{"formula": "YZrRh", "sg": "Pnma, No. 62", "xc": "DFT-r2SCAN", "mean ε2 over 800–2500 nm (interband only, no Drude term)": 32}
{"formula": "La₂Pt₄GaP₃", "sg": "P-4m2, No. 115", "xc": "DFT-r2SCAN", "mean ε2 over 800–2500 nm (interband only, no Drude term)": 22}
{"formula": "Pt2Ga", "sg": "P63/mmc", "xc": "DFT-r2SCAN", "mean ε2 over 800–2500 nm (interband only, no Drude term)": 31}
{"formula": "Mg₂Pd₆BP", "sg": "P-1, No. 2", "xc": "DFT-r2SCAN", "mean ε2 over 800–2500 nm (interband only, no Drude term)": 27}
{"formula": "YHgIn2", "sg": "P4/mmm", "xc": "DFT-r2SCAN", "mean ε2 over 800–2500 nm (interband only, no Drude term)": 51}
{"formula": "BaIr₂P₂", "sg": "C2/c, No. 15", "xc": "DFT-r2SCAN", "mean ε2 over 800–2500 nm (interband only, no Drude term)": 20}
{"formula": "Ta4NbIn", "sg": "C2/m", "xc": "DFT-r2SCAN", "mean ε2 over 800–2500 nm (interband only, no Drude term)": 48}
{"formula": "Ca₂AgZnN", "sg": "P2₁/m, No. 11", "xc": "DFT-r2SCAN", "mean ε2 over 800–2500 nm (interband only, no Drude term)": 17}